## LN-type ZnSnO3
GGA-PBEsol results
lowest eigenvalue of the piezoelectric strain tensor d_3jk (field along polar axis 3): 0.5 pC/N
max. thickness-shear k²: 2.1 %
highest e31,f of a substrate-clamped film: 0.54 C/m2
maximum piezoelectric energy-harvesting FOM (e31,f)²/(ε_0ε_r): 1.5 GPa

## CuAlP2S6 in R3
r2SCAN+rVV10 results
lowest eigenvalue of the piezoelectric strain tensor d_3jk (field along polar axis 3): -0.4 pC/N
max. thickness-shear k²: 0.8 %
highest e31,f of a substrate-clamped film: 0.24 C/m2
maximum piezoelectric energy-harvesting FOM (e31,f)²/(ε_0ε_r): 0.6 GPa

## enargite-type Cu3PS4
GGA-PBEsol results
lowest eigenvalue of the piezoelectric strain tensor d_3jk (field along polar axis 3): -0.9 pC/N
max. thickness-shear k²: 0.2 %
highest e31,f of a substrate-clamped film: 0.16 C/m2
maximum piezoelectric energy-harvesting FOM (e31,f)²/(ε_0ε_r): 0.2 GPa